Calculated properties

Q: What does DFT-HSE06 give for monoclinic Cu2ZnSiSeS3 in No. 8?
A: The theoretical smallest direct gap is 2.28 eV and the theoretical band gap with SOC is 2.27 eV.

Task: estimate the DFT-r2SCAN result for gamma-erbium disilicate.
Answer: formation energy -3.5 eV per atom